Computed values

crystal; space group; system; functional; remark; electron affinity [eV]
ordered Cd0.6Zn0.4S; -; thin film exposing the (100) face, film thickness ~8 Å, {110}-oriented with respect to the parent cubic axes; r²SCAN; -; 3.89
Ba3Zn2P4 (010) surface; C2/m, No. 12; 4.3 Å thick layer; r²SCAN; -; 1.74
GeI2; P-3m1, No. 164; two-dimensional structure, N = 2 layers; rev-vdW-DF2; -; 3.96
double perovskite LiLa2SbO6 (010) surface; -; 11.5 Å thick layer; HSE; -; 2.60
FeSeS; P213; (001) surface, 5.5 Å film; GGA-PBEsol; -; 4.61
Ge3O4; -; thin film exposing the (010) face, approx. thickness 12 Å, S instead of the outermost O; GGA-PBEsol; -; 4.07
Cs2Se; Fdd2; (010) surface, 19.2 Å film; GGA-PBEsol; -; 0.95
Cu2SiO3 (110) surface; Cmc21, No. 36; 14.0 Å thick layer; GAM; -; 4.72
ScSeS; P-1; (100) surface, 3.7 Å film; HSE12; -; 4.11
BiSO3F (010) surface; P21/m, No. 11; 14.2 Å thick layer; HSE; -; 2.82
GaS2; P-1; sheet, 2 layers; r2SCAN+D3(BJ); -; 3.77
SiBiTe3; -; neutral Te-site vacancy (V_Te) in a sheet, 30 atoms per supercell; DFT-LDA; doubtful; 4.54
LaAgSeTe; R-3m; (11-20) surface, 11.8 Å film; GGA-PBEsol; -; 2.98
Pb3SnO6 (11-20) surface; R-3, No. 148; 8.9 Å thick layer; HSEsol; doubtful: the cells may differ in a second way, such as a distortion that only some of them made, so their differences needn't come from the stated change; 4.08
Sr2Cu2ZnO2Se2 (100) surface; I4/mmm, No. 139; 4.0 Å thick layer; r²SCAN; -; 2.69
Ba3Cu2O5 (010) surface; Immm, No. 71; 6.1 Å thick layer; BEEF-vdW; -; 3.27